Simulation summary

CoCu in P-3m1, #164 | LAK | density of states within about 0.2 eV of the Fermi level 0.427 states/eV per atom | mean Fermi velocity 6.265 10⁵ m/s | spin polarisation near the Fermi level -34.49 % | largest spin moment on one atom 1.904 μB